Simulation summary

1. diamond cubic Si, substitutional Mn atom, charge -2, spin 5/2, about Td symmetry, nucleus: Si with 4 Si at 2.34 to 2.36 Å, 5.96 Å from the atom with the most spin, mean of 12 alike: PBEsol on HSE06 geometries site spin magnetisation (Voronoi-cell integration) 0.012 electrons